First-principles data

Formula  Symmetry  Case  Theory  Remark  Result
baddeleyite-type HfO<sub>2</sub>  -  lutetium-lutetium pair (Lu<sub>Hf</sub>–Lu<sub>Hf</sub>), overall spin moment 1 μB when the defect charge is -1, 0 μB when it is -2, metastable arrangement when it is -2  DFT-r2SCAN  one charge is never the lowest (negative U); the pair isn't bound at some charges; such values missed their lab check  energy of the effective phonon mode at charge -1, 1D configuration coordinate for the -1/-2 transition 17 meV; lattice relaxation energy in charge state -2, starting from the relaxed structure of charge state -1 0.59 eV; Huang–Rhys factor in charge state -2, starting from the geometry of charge state -1 14; energy of the effective phonon mode at charge -2, 1D configuration coordinate for the -1/-2 transition 29 meV; emission FWHM at 0 K for electron capture in charge state -1 0.46 eV
tetragonal GeO<sub>2</sub>  -  oxygen-site nitrogen (N<sub>O</sub>), overall spin moment 1 μB when the defect charge is +4, 0 μB when it is +3, metastable arrangement when it is +3  DFT-r2SCAN  it has rearranged away from the named sites; the same atoms are lower as another defect; one charge is never the lowest (negative U); one charge would lose its carrier to a band; such values missed their lab check  energy of the effective phonon mode at charge +4, 1D configuration coordinate for the +4/+3 transition 39 meV; lattice relaxation energy in charge state +3, starting from the relaxed structure of charge state +4 1.70 eV; Huang–Rhys factor in charge state +3, starting from the geometry of charge state +4 32; energy of the effective phonon mode at charge +3, 1D configuration coordinate for the +4/+3 transition 48 meV; emission FWHM at 0 K for electron capture in charge state +4 0.69 eV
InGaZnO4  P2/m  interstitial F next to interstitial F, with its cations ordered, net spin 0 μB at charge 0 and 1 μB at charge -1, in a metastable form at charge 0  DFT-r2SCAN  it has rearranged away from the named sites; one charge is never the lowest (negative U); one vibration describes it poorly; such values missed their lab check  energy of the effective phonon mode at charge 0, 1D configuration coordinate for the 0/-1 transition 27 meV; energy of the effective phonon mode at charge -1, 1D configuration coordinate for the 0/-1 transition 49 meV
GaAs  -  zinc-vacancy pair (Zn<sub>Ga</sub>–V<sub>As</sub>), overall spin moment 1 μB when the defect charge is +1, 0 μB when it is 0, metastable arrangement when it is 0  DFT-HSE06  one charge is never the lowest (negative U); one vibration describes it poorly; such values missed their lab check  energy of the effective phonon mode at charge +1, 1D configuration coordinate for the +1/0 transition 9 meV; Huang–Rhys factor in charge state 0, starting from the geometry of charge state +1 58; energy of the effective phonon mode at charge 0, 1D configuration coordinate for the +1/0 transition 13 meV; emission FWHM at 0 K for electron capture in charge state +1 0.14 eV
rutile SnO<sub>2</sub>  -  tin-site silicon (Si<sub>Sn</sub>), spin magnetic moments of 1 and 0 μB in charge states +1 and 0, respectively  DFT-r2SCAN  one charge would lose its carrier to a band; such values missed their lab check  energy of the effective phonon mode at charge +1, 1D configuration coordinate for the +1/0 transition 23 meV; lattice relaxation energy in charge state 0, starting from the relaxed structure of charge state +1 0.37 eV; Huang–Rhys factor in charge state 0, starting from the geometry of charge state +1 6.1; energy of the effective phonon mode at charge 0, 1D configuration coordinate for the +1/0 transition 38 meV; emission FWHM at 0 K for electron capture in charge state +1 0.39 eV
monoclinic ZrO<sub>2</sub>  No. 14  zirconium-site magnesium (Mg<sub>Zr</sub>), spin magnetic moments of 1 and 0 μB in charge states -1 and -2, respectively  DFT-r2SCAN  one charge is never the lowest (negative U); such values missed their lab check  energy of the effective phonon mode at charge -1, 1D configuration coordinate for the -1/-2 transition 30 meV; lattice relaxation energy in charge state -2, starting from the relaxed structure of charge state -1 1.09 eV; Huang–Rhys factor in charge state -2, starting from the geometry of charge state -1 23; energy of the effective phonon mode at charge -2, 1D configuration coordinate for the -1/-2 transition 41 meV; emission FWHM at 0 K for electron capture in charge state -1 0.59 eV
ordered Hf<sub>0.5</sub>Zr<sub>0.5</sub>O<sub>2</sub>  No. 7  nitrogen interstitial (N<sub>i</sub>), overall spin moment 1 μB when the defect charge is +4, 0 μB when it is +3, metastable arrangement when it is +4  DD-r²SCAN  one charge is never the lowest (negative U); such values missed their lab check  energy of the effective phonon mode at charge +4, 1D configuration coordinate for the +4/+3 transition 26 meV; lattice relaxation energy in charge state +3, starting from the relaxed structure of charge state +4 1.33 eV; Huang–Rhys factor in charge state +3, starting from the geometry of charge state +4 40; energy of the effective phonon mode at charge +3, 1D configuration coordinate for the +4/+3 transition 29 meV; emission FWHM at 0 K for electron capture in charge state +4 0.54 eV
GaP  -  phosphorus-site silicon (Si<sub>P</sub>), spin magnetic moments of 1 and 0 μB in charge states 0 and -1, respectively  DFT-HSE06  such values missed their lab check  energy of the effective phonon mode at charge 0, 1D configuration coordinate for the 0/-1 transition 18 meV; lattice relaxation energy in charge state -1, starting from the relaxed structure of charge state 0 0.15 eV; Huang–Rhys factor in charge state -1, starting from the geometry of charge state 0 5.4; energy of the effective phonon mode at charge -1, 1D configuration coordinate for the 0/-1 transition 26 meV; emission FWHM at 0 K for electron capture in charge state 0 0.17 eV